We ran r²SCAN on Zn2InAl3O8 [R-3m] (at 8 GPa) and found that its volume is 9.9 Å³/atom.
When rhombohedral Nb₂CN [R3̄m] (+0.8% uniaxial strain along [0001]) is calculated with PBE (remark: without LO-TO splitting), the highest zone-center phonon is 670 cm-1.
When tetragonal In₃PAs₂ [I4̄m2] is calculated with PBE, the volume is 28.3 Å³/atom.
Measurements on LiGaO2 (orthorhombic, class 2mm, Pna21) find a density of 4.19 g/cm³. When cubic lithium gallium oxide [Fd3̄m] is calculated with PBEsol, the density is 5.135 g/cm³, the mean distance to the nearest neighbour is 2.034 Å and the lattice constant a is 8.254 Å.